Crystal	Symmetry	Case	Theory	Remark	Result
Mg₃As₂	Pn3̄m, No. 224	-	DFT (PBE)	-	mh* (harmonic average over directions) 0.504 mₑ
NaLiTaNbO₆	R3, No. 146	periodic 2/2 multilayer	DFT (PBE)	doubtful	mh* (harmonic average over directions) 2.897 mₑ
RbKNb₂O₆	P4mm, No. 99	periodic 1/1 multilayer	BLYP	doubtful	mh* (harmonic average over directions) 1.706 mₑ
ordered AlP₀.₅As₀.₅	R3m, No. 160	-	DFT-LDA	-	mh* (harmonic average over directions) 0.275 mₑ
ordered Ga₀.₅Al₀.₅P	P4̄m2, No. 115	-	DFT (PBEsol)	-	mh* (harmonic average over directions) 0.270 mₑ
CuAu-ordered GaP₀.₅As₀.₅	P4̄m2, No. 115	-	PBE+D3	-	mh* (harmonic average over directions) 0.150 mₑ
Mg3AsP	Cmme	1 + 1 superlattice	DFT (PBEsol)	-	mh* (harmonic average over directions) 0.469 mₑ; G_VRH 35.90 GPa; polycrystalline Young's modulus (Hill) 88.56 GPa; frequency of the highest optical mode at Γ in the computed cell 370.4 1/cm
W₄S₄Se₃Te	Pm, No. 6	-	DFT-LDA	-	mh* (harmonic average over directions) 0.835 mₑ